| compound | case | functional | remark | result |
|---|---|---|---|---|
| Si-doped polar orthorhombic Hf$_{0.75}$Zr$_{0.25}$O$_{2}$ (Pca2₁) with Si on 3.12% of cation sites | stress-free, one Hf$_{23}$Zr$_{8}$SiO$_{64}$ SQS, monodomain, 1 = long axis, 3 = polarization direction with fluorite as the nonpolar reference | r²SCAN+rVV10 | - | clamped-ion piezoelectric constant e33 0.60 C/m²; internal-strain part of the piezoelectric constant e33 -2.18 C/m²; clamped-ion elastic constant C33 453 GPa |
| Mg/Hf co-substituted wurtzite AlN with cation-site fractions of 16.7% Mg and 16.7% Hf | (0001) epitaxial film, biaxial strain of 0%, alloy modelled by one Al$_{32}$Mg$_{8}$Hf$_{8}$N$_{48}$ SQS, spatially uniform P reversal passing through hexagonal BN-like layers | r2SCAN | not checked against measurements | switching barrier 263.4 meV per formula unit; energy of the reversed state relative to the start, with the dopants left in place -5.8 meV per formula unit; spontaneous polarization (half the charge switched along c) 116.7 μC/cm² |
| bare MgO(100) | ordered monolayer of the sulfonic acid C8H18O3S (R-SO3H → RSO3* + H*, R = octyl, H* on a surface anion), 3.25 molecules per nm², 2 per cell | optB88-vdW on rev-vdW-DF2 geometries | not checked against measurements | reaction energy per molecule (from the uncoated surface and the gas, negative if favourable) -3.03 eV |
| gaseous AsCl2(OiPr)⁺ | doublet, cation of: dichloro(isopropoxy)arsine | ωB97X-D3(BJ) | the ion is at best metastable | zero-point energy 2.771 eV |
| amorphous In-Ga oxide (In:Ga = 1:5) | O atom (neighbours Ga at 1.85 Å (which has 4 O), Ga at 1.87 Å (5 O), Ga at 1.93 Å (5 O)), defect-free, quenched sample 3 | r2SCAN | not checked against measurements; a learned potential made the glass | initial-state O 1s binding-energy shift (relative to its element's mean in the defect-free film) -0.02 eV |
| bare (1$\bar{1}$02)-oriented α-Al$_{2}$O$_{3}$ surface | etch step *AlBr + HBr(g) → *AlBr-Br + H (on 1 O), where Br is shared with Al (HBr splitting its H-Br bond; once the site has reacted with 1 HBr), periodic slab with a lateral area of 1.22 nm² | RPBE//r²SCAN+rVV10 | not checked against measurements | adsorption energy before reaction (negative if bound) -0.14 eV; reaction energy (from the separated reactants to the product) -0.60 eV |
| oxidative attack of aqueous HO$_{2}$⁻ on the Si–Sn bond of the SiF$_{3}$–SnH$_{3}$ cluster model of SiGeSn | 3 further explicit waters, etchant at 1 mol/L, a third alternative to the lowest path found, multistep oxidation | ωB97M-V/C-PCM//B3LYP-D4 | this method missed its lab check; rough, as a constrained structure stands in for a saddle | Gibbs energy barrier at 25 °C (largest rise from the reactants or any minimum reached first) 39.4 kJ/mol |
| interstitially incorporated H close to where an amorphous SiO$_{2}$ film meets a single layer of MoS$_{2}$ | site 0.4 Å deep in the MoS$_{2}$ monolayer from interface 2, bound to 1 O (charge +1) or to 1 S (charge -1) | HISS | one site in one model; a metastable level in HSE06; includes a wider rearrangement of the stack; the same calculation in HSE06 missed its lab check | transition level above valence band of monolayer MoS2 (+1/0) 1.96 eV |
| Ge (Fd-3m) doped with 1.56 at.% substitutional Zn (6.8×10²⁰ cm⁻³) | periodically repeated neutral dopants, lattice constants fixed at the undoped r2SCAN values, no SOC, L-point conduction band edge | r2SCAN | the same calculation in HSE06 missed its lab check | rise of the absorption edge (undoped host with as many holes in rigid bands) 0.923 eV; optical effective mass (undoped host with as many holes in rigid bands) 0.316 m_e; unscreened plasma energy (undoped host with as many holes in rigid bands) 2.44 eV |
| zinc blende CdTe | H in an interstitial position paired with H in an interstitial position, charge 0, atom: Cd with 4 Te at 2.83 to 2.84 Å, 5.4 Å from the defect | HSE06 ΔSCF on r²SCAN geometries | such values missed their lab check, which had only other elements | core-level Cd 3d binding-energy shift (relative to the perfect crystal) -0.01 eV |
| amorphous In-Ga-Zn oxide (In:Ga:Zn = 2:3:1) | O atom (bonded to 1 In, 2 Ga and 1 Zn at 1.89 to 2.13 Å), defect-free, quenched sample 5 | r²SCAN with semicore states | such values missed their lab check; a learned potential made the glass | quadrupole coupling C_Q of ¹⁷O -2.13 MHz |
| inward diffusion of H at the Al-terminated Al3Ti(110) surface | the most weakly bound atom of an adsorbed layer of 10.0 H atoms/nm² (7 per cell), with the others left on the surface, from its most stable site up to 2.15 Å deep to that 2.15 to 5 Å deep | RPBE on rescaled rev-vdW-DF2 geometries | not checked against measurements | overall barrier (without zero-point energy) 0.96 eV |
| bimolecular oxidative-addition reaction between CoH(PF$_{3}$)$_{3}$(g) and SiH$_{2}$Cl$_{2}$(g) producing CoH(SiH$_{2}$Cl)Cl(PF$_{3}$)$_{3}$(g) | - | ωB97X-D3(BJ) | an atom bridges the metal and another atom in the product | reaction entropy at 298 K and 1 bar -190.0 J/(mol K); zero-point contribution to the reaction enthalpy 7.6 kJ/mol |
| cyclo[CH(O)CHCHCH$_{2}$CHCH]* → cyclo[CH(O)CHCHCHCHCH]* + H* on Rh(100) | - | rev-vdW-DF2 | - | C-H distance in the transition state (breaking bond) 1.62 Å; magnitude of the transition state's imaginary frequency (rigid slab) 798 cm-1; net Bader charge on the adsorbate in the transition state -0.60 e; zero-point correction to the forward barrier -0.17 eV |
| wurtzite GaN | W incorporated on the Ga sublattice, charge +1, spin 1, about C3v symmetry, nucleus: Ga with 4 N at 1.93 to 1.98 Å, 3.24 Å from the atom with the most spin, mean of 6 alike | HSE06 | - | quadrupole coupling eQVzz/h of ⁶⁹Ga 13.7 MHz; field-gradient asymmetry η 0.45; net spin on the atom (in its Voronoi cell) 0.014 electrons; net s spin on the atom (in its PAW sphere) 0.006 electrons; net p spin on the atom (in its PAW sphere) 0.009 electrons; net d spin on the atom (in its PAW sphere) 0.001 electrons |
| one F atom on free-standing graphene with a single C vacancy whose 3 rim atoms are replaced by N | - | rev-vdW-DF2 on r²SCAN+rVV10 geometries | r2SCAN+rVV10 missed the one such barrier measured; partly strain, at r2SCAN+rVV10's lattice constant | energy relative to the free atom (at the transition state for passing through) 1.03 eV; energy relative to ½ F2 (at the transition state for passing through) 2.21 eV; energy relative to an adatom on the pristine sheet (at the transition state for passing through) 2.92 eV |
| ZnCl$_{2}$* → ZnCl* + Cl* on W(110) | - | r²SCAN+rVV10//rev-vdW-DF2 | the same calculation in rev-vdW-DF2 missed its lab check; no saddle was found on the path | energy of the proposed path's top above the adsorbed reactant 0.00 eV |
| bare Ir(111) surface | band of the skeletal bend at C bonded to three C and Pt (mixed with the rock of CH2 bonded to C and Ir; the 3rd highest in wavenumber of 3 such; one mode per cell) at the reacting site after the step Pt(MeCp)Me3 → C9H15Pt* + H* (Pt(MeCp)Me3 dissociates at a C-H bond of the ring's methyl), lateral cell size 1.0 nm² | r²SCAN+rVV10 | such values missed their lab check in r2SCAN+rVV10; the product may have lower forms | harmonic wavenumber 342 cm-1; harmonic wavenumber with D in place of H 299 cm-1 |
| gaseous YCl3(py)⁺ | doublet, cation of: trichloro(pyridine)yttrium | ωB97X-D3(BJ) | - | zero-point energy 2.577 eV |
| Si$_{3}$Ge (P-4m2) doped with arsenic to 1.9×10²⁰ cm⁻³ (0.521% of the silicon sites) | ordered alloy, neutral dopants (periodic supercell), site neighbored by 2 Si and 2 Ge, pristine r2SCAN lattice, site symmetry mm2, spin-orbit coupling excluded | r2SCAN | the same calculation in HSE06 missed its lab check; another form is close in energy, and other methods may prefer it | computed change in the band gap on doping (between the host-like band edges) -0.008 eV |
| β-Si3N4(0001) with 6.0 OH and 6.0 NH per nm² | intact adsorbed MoF6, coverage 0.67 per nm² | r²SCAN on r²SCAN+rVV10 geometries | the surface is metastable, as it has a lower form; a bond of the surface opens | shift of the vacuum level by the adsorbate (relative to the adsorbate-free surface) 0.45 eV |
| reactant complex of the gas-phase ligand exchange CuI + Al(N(CH3)2)3 → Cu(N(CH3)2) + Al(N(CH3)2)2I | S = 0 | ωB97X-D3(BJ) | - | Cu-I distance (bond that the reaction breaks) 2.38 Å; Cu-I Mayer bond order (bond that the reaction breaks) 1.07; Al-N distance (bond that the reaction breaks) 1.86 Å; Al-N Mayer bond order (bond that the reaction breaks) 0.76; Cu-N distance (bond that the reaction forms) 1.96 Å; Cu-N Mayer bond order (bond that the reaction forms) 0.52 |
| H$_{3}$O⁺-mediated Si–O bond hydrolysis in Si(OSiH$_{3}$)(OH)$_{2}$–OSiH$_{3}$ (SiO$_{2}$ cluster model) in aqueous solution | without additional explicit water molecules, etchant 1 mol L⁻¹, associative route | DLPNO-CCSD(T)/CBS//B3LYP-D4 plus ωB97M-V/SMD solvation | this method missed its lab check; the change with temperature is unreliable; with so few waters the barrier may be far off | log10 of the Eyring rate per bond in s⁻¹ (80 °C, 1 mol/L of etchant) 0.3; log10 of the Eyring rate per bond in s⁻¹ (160 °C, 1 mol/L of etchant) 1.6 |
| amorphous SiO2 with 4.1 OH per nm² | band of the O-H stretch of hydrogen-bonded OH bonded to Si (the 2nd highest in wavenumber of 3 such; one mode per cell) at the reacting site after the step O-H* + SiMe3(OMe) → O-SiMe2(OMe)* + CH4, 1.5 nm² cell | r²SCAN+rVV10 | one small patch, and a learned potential made the glass; the product may have lower forms | mean length of the stretching bonds 0.982 Å; Cartesian force constant between the bond's two atoms (along the bond) 39.6 eV/Å²; hydrogen-bond length from H to O 1.66 Å |